Simulation summary

Ca₆Sn₂O [Fm-3m] | DFT-PBEsol | Hill-averaged shear modulus GH 37.56 GPa | Hill-averaged Young's modulus 87.48 GPa | second-order elastic constant C11 84.70 GPa | second-order elastic constant C12 22.83 GPa | second-order elastic constant C44 42.77 GPa | Hill-averaged Poisson ratio 0.165
HfZr₂Rh₂NiAl₃ [Amm2], (010) surface, 12.1 Å film | DFT-r2SCAN | mean nearest-neighbour (NN) spacing 2.578 Å | vertical distance between the film's topmost and bottommost nuclei 10.58 Å | shortest interatomic distance d_min 2.453 Å
Zr4Al [I4/m], (001) surface, 6.4 Å film | r²SCAN+rVV10 | mean density of states in a window of roughly ±0.2 eV centred on EF 1.082 states/eV per atom
Fr₂NaAsBr₆ [Fm-3m], arsenic-site phosphorus (P_As), 1 in 4 | r²SCAN+rVV10 | substitution energy 0.86 eV